Computed values

otherwise clean Ge(001)-2×1, reaction CH3* + H* → CH4(g) (recombinative desorption) at neighbouring atoms of two dimers in one row (Ge-CH3 and Sn-H), 2.56 nm² cell by rev-vdW-DF2//r2SCAN+rVV10 (remark: not checked against measurements) => reaction energy including product desorption -0.01 eV, reaction energy to the adsorbed products, before desorption 0.00 eV, energy of desorption of the gaseous product -0.01 eV
reaction Hf(N(CH3)2)4* → Hf(N(CH3)2)3* + N(CH3)2* on Si-terminated HfSi(210) (axes b < c < a) by optB88-vdW//rev-vdW-DF2 (remark: this method puts whole depositions too far uphill) => reaction energy E_rxn, non-interacting separate adsorbates -0.47 eV
amorphous SiO2 with a surface OH density of 4.1 nm⁻², reaction O-H* + O-Ga(OH)2* → (O)2Ga(OH)* + H2O (condensation; following O-H* + GaMe3 → O-GaMe2* + CH4 and then O-GaMe2* + H2O → O-GaMe(OH)* + CH4 and then O-GaMe(OH)* + H2O → O-Ga(OH)2* + CH4; the grafted Ga is bonded to one O and one OH of the surface), slab area 1.45 nm² per cell by RPBE//r2SCAN+rVV10 (remark: not checked against measurements; one patch of a glass that a learned potential made) => ΔE_rxn (to separated products) 0.60 eV, reaction energy to the adsorbed products, before desorption -0.19 eV, volatile by-product desorption energy 0.78 eV
CO2* → CO* + O* step on a θ-CuAl2(101) slab with mixed Al/Cu termination by rev-vdW-DF2 (remark: not checked against measurements) => reaction energy E_rxn, non-interacting separate adsorbates -0.85 eV
Si3H8* → SiH3SiH2SiH2* + H* on Cl-precovered, Si-terminated Mo3Si(110) (8.9 Cl/nm²), cell cross-section 1.35 nm^2 by optB88-vdW//rev-vdW-DF2 (remark: not checked against measurements; the surface itself rearranges; the layer rearranges into a higher form than its reference, and a lower one may exist; an adsorbed state may be short-lived) => reaction energy E_rxn, non-interacting separate adsorbates 0.53 eV
dissociation step *CH3CH → *CH3 + *CH on the (100) facet of HfN terminated by both Hf and N by r2SCAN+rVV10//rev-vdW-DF2 (remark: not checked against measurements) => reaction energy E_rxn, non-interacting separate adsorbates 0.15 eV
the reaction HCOOH* → COOH* + H* on Rh(111) precovered with 1.3 (Cp) per nm², 1.57 nm² cell by rev-vdW-DF2 (remark: not checked against measurements) => reaction energy E_rxn, non-interacting separate adsorbates -0.72 eV
SiI2OCH(CH3)2* → SiIOCH(CH3)2* + I* on Si/Ti-terminated Ti5Si3(0001) by RPBE//rev-vdW-DF2 (remark: not checked against measurements; the program warned about an electronic state) => reaction energy E_rxn, non-interacting separate adsorbates -1.26 eV